Co2ZrSi2 [I4/mmm] was studied in PBEsol, where its lattice parameter along the a axis equals 3.705 Å, its lattice constant c equals 9.582 Å, its calculated density equals 6.697 g/cm^3 and its average nearest-neighbour interatomic distance equals 2.350 Å.